With ωB97M-V/SMD//B3LYP-D4 with no outer waters, we obtain for the aqueous species Mn(NH₃)(H₂O)₆²⁺ (pentagonal bipyramidal, sextet) a partial charge on Mn from IAO population analysis of 1.47 e, an intrinsic atomic orbital charge on the ammonia ligand of 0.13 e, an IAO group charge averaged over the water ligands of 0.07 e, a q_IAO(most positive H) of 0.434 e and a spin density condensed to the manganese atom of 4.82.